Calculated properties

Calculations on CaScTiPt2 (space group I-4m2) with r²SCAN yield a (ρλ)_max (worst transport axis) of 17.3 ×10⁻¹⁶ Ω m².
Calculations on Sc$_{6}$PtCu$_{2}$ (space group Immm) with r²SCAN yield a (ρλ)_max (worst transport axis) of 27.7 ×10⁻¹⁶ Ω m² and a transport spin polarisation of 11 %.
Calculations on Sr$_{3}$Ir$_{2}$Ge$_{4}$ (space group C2/m) with r²SCAN yield a (ρλ)_max (worst transport axis) of 34.9 ×10⁻¹⁶ Ω m².
With r²SCAN, we obtain for Zr$_{6}$CuBi$_{2}$ (space group P-62m) a (ρλ)_max (worst transport axis) of 49.0 ×10⁻¹⁶ Ω m².
Calculations on Sc$_{4}$SnGe$_{2}$ (space group I-42d) with r²SCAN yield a (ρλ)_max (worst transport axis) of 213 ×10⁻¹⁶ Ω m².
With r²SCAN, we obtain for Mo3S4 (space group P-1) a (ρλ)_max (worst transport axis) of 141 ×10⁻¹⁶ Ω m².
With r²SCAN, we obtain for BaMgAgGa$_{2}$ (space group Imm2) a (ρλ)_max (worst transport axis) of 20.0 ×10⁻¹⁶ Ω m².
Calculations on CuSb$_{2}$ (space group Pnnm) with r²SCAN yield a (ρλ)_max (worst transport axis) of 13.9 ×10⁻¹⁶ Ω m².